First-principles data

Calculations on a neutral Al vacancy (site 1 of 2) in Ga2Al4P3Sb3 (space group P-4m2) (24-atom cell) with GGA-PBEsol (remark: doubtful: the moment doesn't fit the electron count, so bands are partly filled on this k-mesh) yield a total spin moment ms of the cell of 0.697 Bohr magnetons and a maximum site-projected spin moment of 0.056 Bohr magnetons.

Calculations on the point defect Ir_Sn in SnSr₂O₄ (space group P4₂/ncm) (1 of 4 replaced) with GGA-PBEsol yield a total spin moment ms of the cell of 1 Bohr magnetons and a maximum site-projected spin moment of 0.491 Bohr magnetons.